DFT results

Task: estimate the r2SCAN+SOC result for WPt₅ (P4/mmm, #123).
Answer: N(E) within ~0.2 eV of E_F 1.044 states/eV per atom

Q: What does GGA-PBEsol give for Ti3Au2In (P4/mmm) (at 16 GPa)?
A: The N(E) within ~0.2 eV of E_F is 1.054 states/eV per atom.

Q: What does HSE give for Ru7Co (Fm-3m) (+1.6% biaxial strain in the (001) plane)?
A: The N(E) within ~0.2 eV of E_F is 0.815 states/eV per atom, the strain-induced change in total energy is 12.18 meV/atom and the avg. in-plane stress (+ = tension) is 9.034 GPa.

Q: What does r2SCAN+rVV10 give for Mg₄Au₃Pb (R3̄m, #166)?
A: The N(E) within ~0.2 eV of E_F is 0.306 states/eV per atom.

Task: estimate the r²SCAN result for YCu₄Al₂ (I4/mmm, #139).
Answer: N(E) within ~0.2 eV of E_F 0.358 states/eV per atom

Task: estimate the revTPSS result for RuSb (Pnma) (+2.4% biaxial strain in the (010) plane, other dimensions held).
Answer: N(E) within ~0.2 eV of E_F 0.941 states/eV per atom

Task: estimate the AM05 result for Ca₂CoOsO₆ (I4/m, #87).
Answer: N(E) within ~0.2 eV of E_F 0.806 states/eV per atom, spin polarisation in the vicinity of the Fermi level -12.69 % and max. atomic spin moment m_s 2.392 Bohr magnetons

Task: estimate the vdW-DF3-opt1 result for SrPtCuZn (R3m, #160).
Answer: N(E) within ~0.2 eV of E_F 0.349 states/eV per atom and average band velocity magnitude at E_F 6.280 10⁵ m/s

Q: What does HSE give for La₂Au₆Tl (P3̄m1, #164)?
A: The N(E) within ~0.2 eV of E_F is 0.377 states/eV per atom, the arithmetic mean of the Voigt and Reuss shear moduli is 17.86 GPa, the polycrystalline Young's modulus (Hill) is 50.06 GPa, the elastic tensor component C11 is 99.75 GPa, the elastic tensor component C12 is 67.06 GPa and the elastic tensor component C13 is 79.62 GPa.

Task: estimate the GGA-PBEsol result for ScCoAlGa (Cmc21).
Answer: N(E) within ~0.2 eV of E_F 0.701 states/eV per atom

Q: What does HSE give for Ba₂AlO₄ (I4/mmm, #139)?
A: The N(E) within ~0.2 eV of E_F is 0.608 states/eV per atom, the elastic tensor component C11 is 150.5 GPa, the elastic tensor component C33 is 151.8 GPa, the elastic tensor component C44 is 40.15 GPa, the ν_VRH is 0.281 and the polycrystalline longitudinal sound velocity is 5.173 km/s.

Q: What does rSCAN give for Hf₂N (I4₁/amd, #141) (on the lattice of Ti2N)?
A: The N(E) within ~0.2 eV of E_F is 0.353 states/eV per atom.

Q: What does HSE give for LaLiIn₅ (P4/mmm, #123)?
A: The N(E) within ~0.2 eV of E_F is 0.269 states/eV per atom.

Q: What does r²SCAN give for Al₄W₅ (P3̄m1, #164)?
A: The N(E) within ~0.2 eV of E_F is 0.727 states/eV per atom.

Q: What does r2SCAN-L give for Li (Im-3m)?
A: The N(E) within ~0.2 eV of E_F is 0.462 states/eV per atom and the average band velocity magnitude at E_F is 8.414 10⁵ m/s.

Q: What does OFR2 give for Ni₃Sn (P6₃/mmc, #194)?
A: The N(E) within ~0.2 eV of E_F is 0.607 states/eV per atom.

Q: What does GGA-PBEsol give for PdO₂F (C222₁, #20) (on the lattice of NiO2F)?
A: The N(E) within ~0.2 eV of E_F is 0.384 states/eV per atom, the arithmetic mean of the Voigt and Reuss shear moduli is 44.18 GPa, the polycrystalline Young's modulus (Hill) is 125.1 GPa, the ν_VRH is 0.415, the polycrystalline longitudinal sound velocity is 6.607 km/s and the polycrystalline shear wave velocity is 2.515 km/s.

Q: What does PBEsol+SOC give for RuNi₂Pt₂Pd (P4/mmm, #123) (-2% biaxial strain in the (001) plane)?
A: The N(E) within ~0.2 eV of E_F is 1.477 states/eV per atom, the max. atomic spin moment m_s is 0.503 Bohr magnetons and the largest single-atom μ_orb (magnitude) is 0.058 Bohr magnetons.

Q: What does rev-vdW-DF2 give for TiSe₂ (R3̄m, #166) (at 4 GPa)?
A: The N(E) within ~0.2 eV of E_F is 0.356 states/eV per atom and the average band velocity magnitude at E_F is 4.380 10⁵ m/s.

Q: What does HSE give for ScInTe₂ (R3̄m, #166)?
A: The N(E) within ~0.2 eV of E_F is 0.105 states/eV per atom, the arithmetic mean of the Voigt and Reuss shear moduli is 21.95 GPa, the polycrystalline Young's modulus (Hill) is 54.31 GPa, the elastic tensor component C11 is 64.17 GPa, the elastic tensor component C12 is 17.32 GPa and the elastic tensor component C13 is 22.11 GPa.

Q: What does rVV10 give for Np₂Rh₂Sn (P4/mbm, #127) (+3% uniaxial strain along [001], other dimensions held)?
A: The N(E) within ~0.2 eV of E_F is 1.857 states/eV per atom, the spin polarisation in the vicinity of the Fermi level is 70.09 % and the max. atomic spin moment m_s is 3.144 Bohr magnetons.

Q: What does DFT-LDA give for Pt₇Cu (Fm3̄m, #225) (at 5 GPa)?
A: The N(E) within ~0.2 eV of E_F is 1.174 states/eV per atom.

Q: What does r²SCAN give for Nb₄Mo₃Co₂ (P3̄m1, #164)?
A: The N(E) within ~0.2 eV of E_F is 0.781 states/eV per atom, the spin polarisation in the vicinity of the Fermi level is 37.66 % and the max. atomic spin moment m_s is 1.652 Bohr magnetons.

Q: What does r²SCAN give for BiTe (Fm3̄m, #225)?
A: The N(E) within ~0.2 eV of E_F is 0.747 states/eV per atom and the average band velocity magnitude at E_F is 12.62 10⁵ m/s.

Q: What does HSE06+D3(BJ) give for Hf3S2Se2Te2 (P3m1) (+3.6% shear strain between [1-100] and [0001])?
A: The N(E) within ~0.2 eV of E_F is 0.082 states/eV per atom.

Q: What does r²SCAN give for Mn₃Pt (Pm3̄n, #223) (remark: not the ground state)?
A: The N(E) within ~0.2 eV of E_F is 0.688 states/eV per atom, the spin polarisation in the vicinity of the Fermi level is -51.12 %, the arithmetic mean of the Voigt and Reuss shear moduli is 50.18 GPa, the polycrystalline Young's modulus (Hill) is 132.6 GPa, the elastic tensor component C11 is 228.0 GPa and the elastic tensor component C12 is 71.31 GPa.

Q: What does r2SCAN+rVV10 give for Ta₄C₃ (R3̄m, #166) (on the lattice of Hf4C3)?
A: The N(E) within ~0.2 eV of E_F is 0.269 states/eV per atom.

Task: estimate the r2SCAN+rVV10 result for Ba₂Mn₂Rh₂As₃P (C2, #5).
Answer: N(E) within ~0.2 eV of E_F 0.557 states/eV per atom

Q: What does r²SCAN give for Co₄Ag₃Al (Cm, #8)?
A: The N(E) within ~0.2 eV of E_F is 0.553 states/eV per atom, the spin polarisation in the vicinity of the Fermi level is -46.60 % and the max. atomic spin moment m_s is 1.932 Bohr magnetons.

Q: What does OFR2 give for Mn3Sn (Fm-3m) (remark: not the ground state)?
A: The N(E) within ~0.2 eV of E_F is 0.707 states/eV per atom, the average band velocity magnitude at E_F is 2.346 10⁵ m/s, the spin polarisation in the vicinity of the Fermi level is 49.38 % and the max. atomic spin moment m_s is 3.051 Bohr magnetons.
In the lab, Mn3Sn (phase not stated) shows an ordered moment of 3 μB (for Mn, approximate, non-collinear 120 degree order).

Task: estimate the r²SCAN result for CScMo (P3m1).
Answer: N(E) within ~0.2 eV of E_F 0.567 states/eV per atom

Task: estimate the r²SCAN result for MnFe₃ (Pmma, #51) (+1.5% uniaxial strain along [100]).
Answer: N(E) within ~0.2 eV of E_F 0.746 states/eV per atom, spin polarisation in the vicinity of the Fermi level -60.92 %, max. atomic spin moment m_s 3.587 Bohr magnetons, strain-induced change in total energy 2.122 meV/atom and axial stress under uniaxial loading (tensile positive) -2.735 GPa